DFT results

Q: What does ωB97X-D3(BJ) give for the silyl-transfer reaction SiCl(CH3)3 + SiH4 → CH3Si(CH3)2SiH3 + HCl in the gas phase?
A: The distance between the Si and Cl atoms of the reacting bond in the first reactant is 2.08 Å, the Mayer bond order of the reacting Si-Cl bond in the first reactant is 1.09, the first reactant's Hirshfeld charge on silicon is 0.39 e, the r(H-Si) for the reacting bond of reactant 2 is 1.48 Å and the Mayer bond order in reactant 2 of the H–Si bond involved in the reaction is 0.96.

Task: estimate the ωB97X-D3(BJ) result for the gas-phase insertion SiCl(CH3)3 + SiCl2 → CH3Si(CH3)2SiCl3.
Answer: distance between the Si and Cl atoms of the reacting bond in the first reactant 2.08 Å, Mayer bond order of the reacting Si-Cl bond in the first reactant 1.09 and first reactant's Hirshfeld charge on silicon 0.39 e

Q: What does ωB97X-D3(BJ) give for the prereaction complex for the ligand exchange RhCl(CO)2(g) + SiH2I2(g) → RhI(CO)2(g) + SiH2ClI(g) (singlet)?
A: The Si-Cl bond distance (bond that forms during the reaction) is 2.82 Å and the Si-Cl Mayer bond order (bond formed by the reaction) is 0.26.

Q: What does ωB97X-D3(BJ) give for the transition state for the gas-phase reaction of SiCl3(CH2CH2CH3) with Si(NH2)4 to give Si(NH2)3(NHSiCl2(CH2CH2CH3)) and HCl (singlet path, step 2 of 2; second reactant: a molecular model of an amino group; surface modeled: silicon nitride)?
A: The d(Si–Cl) for the bond broken by the reaction is 3.80 Å, the Si-Cl Mayer bond order (bond broken by the reaction) is 0.03, the d(H–N) for the bond broken by the reaction is 1.22 Å, the H-N Mayer bond order (bond broken by the reaction) is 0.47, the Si-N bond distance (bond that forms during the reaction) is 1.77 Å and the Si-N Mayer bond order (bond formed by the reaction) is 1.04.